| crystal | symmetry | method | mean linear CTE (300–1000 K) mismatch with 5 × 10⁻⁶/K (HSE06) [×10⁻⁶ K⁻¹] |
|---|---|---|---|
| anatase-type ZrO2 | I41/amd, no. 141 | derived from first-order quasi-harmonic phonons in HSE06 (with r2SCAN's k-mesh correction) | 1.9 |
| orthorhombic LaYO3 | - | derived from first-order quasi-harmonic phonons in HSE06 (with r2SCAN's k-mesh correction) | 3.2 |